DFT results

Q: What does r²SCAN+rVV10 with HSE06 band edges give for Ba3V2O8(0001) covered by ZrIr3(111) (remark: this method failed a lab check: a barrier's change between two metals on one substrate)?
A: The electron barrier is 1.08 eV and the hole barrier is 4.26 eV.

Task: estimate the r²SCAN+rVV10 with HSE06 band edges result for R-3m CaCN2(01-12) on P4/nmm CaHBr(001).
Answer: valence offset (film less substrate) 2.02 eV and conduction offset (film less substrate) 1.72 eV